[DFT (PBE)] thortveitite-type magnesium pyroarsenate (110) (C2/m, No. 12), 15.5 Å thick: mean distance to the nearest neighbour = 1.773 Å, distance between the film's outermost nuclei = 14.81 Å, shortest distance between two atoms = 1.697 Å
[DFT (PBE)] Hf2 N3 Nb1 (Immm, No. 71), neutral Hf vacancy defect, supercell size: 30 atoms: density of states within about 0.4 eV of the Fermi level = 0.321 states/eV per atom
[DFT (PBEsol)] C1 N1 Nb2 (Imm2, No. 44): density of states within about 0.2 eV of the Fermi level = 0.519 states/eV per atom, mean Fermi velocity = 3.373 10⁵ m/s
[revPBE] Al7 Ni6 Ru1 (P4/mmm, No. 123), Fe replacing Ni (site 1 of 3), doped with 16.7% iron: density of states within about 0.4 eV of the Fermi level = 0.530 states/eV per atom
[DFT-LDA] Cr2SbTe (P-6m2): density of states within about 0.2 eV of the Fermi level = 0.589 states/eV per atom, mean Fermi velocity = 3.946 10⁵ m/s, spin polarisation near the Fermi level = 29.51 %, largest spin moment on one atom = 3.309 μB
[DFT (PBEsol)] ordered KI0.5Br0.25Cl0.25 (I4/mmm, No. 139): bulk modulus = 17 GPa
[PBE+D3] Al1 As2 B1 (R3m, No. 160): calculated widest gap near the Fermi level = 0.518 eV, calculated gap between filled and empty levels = 0.518 eV
[DFT (PBEsol)] WMoN2 (P-6m2), (11-20) surface, 5.7 Å film: density of states within about 0.2 eV of the Fermi level = 0.401 states/eV per atom
[r2SCAN meta-GGA] Nb1 P1 S1 (Immm, No. 71): density of states within about 0.2 eV of the Fermi level = 0.553 states/eV per atom
[DFT (PBE)] Li2CdMn3O8 (R-3m), neutral Li vacancy, 28-atom cell: mean outward shift of the defect site's first shell of neighbours = 0.024 Å, largest shift of a host atom = 1.441 Å
[LAK] Hg1 In1 (R-3m, No. 166), neutral O at an interstitial site, supercell size: 32 atoms: density of states within about 0.4 eV of the Fermi level = 0.379 states/eV per atom
[r2SCAN meta-GGA] β-gallium(II) sulfide, sheet, 2 monolayers: ionization energy = 6.23 eV; vs expt.: GaS (P63/mmc): ionisation energy = 6.5 eV